Simulation summary

crystal; symmetry; method; ΔE vs. Pmn21 order [meV/atom]
ordered GeS0.5Se0.5; P2_1/m; rev-vdW-DF2; -0.219